rhombohedral Ra$_{3}$Pr$_{4}$O$_{9}$ (R3) by HSE06 (remark: 4f levels left out) => calculated lowest direct bandgap 4.29 eV